First-principles data

Q: What does r2SCAN meta-GGA give for MgFeP in Pnma, No. 62?
A: The mean Bader basin volume (Mg) is 5.5 Å³, the mean Bader basin volume (Fe) is 13.2 Å³ and the mean Bader basin volume (P) is 24.2 Å³.

Task: estimate the r2SCAN meta-GGA result for CaPtSn in P-62m, No. 189.
Answer: mean Bader basin volume (Ca) 13.3 Å³, mean Bader basin volume (Pt) 29.1 Å³ and mean Bader basin volume (Sn) 23.9 Å³